Calculated properties

NbWSe4 (space group Cm) | r2SCAN+SOC | calculated E_gap: 0.00 eV
SnGeSe2 (space group R3m, #160), (11-20)-oriented surface, 4.1 Å thick layer | optB88-vdW | calculated E_gap: 1.06 eV
Al3In (space group I4/mmm), (100) surface, 8.4 Å film | DFT (r2SCAN) | calculated E_gap: 0.00 eV
ZrGa2-type TiAl2 | RPBE | calculated E_gap: 0.00 eV